Calculated properties

crystal  case  functional  remark  ΔBE (Ta 4f, Fermi-referenced solid minus vacuum-referenced TaF5 gas) [eV]  Ta 4f core-level shift relative to the mean binding energy inside the defect-free electrode [eV]
amorphous SiO2 between TaN(001) electrodes with 4.0 more O per nm²  Ta atom (bonded to 2 O at 1.93 to 2.30 Å and 4 N at 2.13 to 2.31 Å; bonded to the added O; in the electrode's outer plane) at O on N's site (in the electrode's outer plane) in a stack  LAK ΔSCF on r²SCAN geometries  atoms' shifts narrowly missed their lab check; one small model of the interface  -11.05  0.68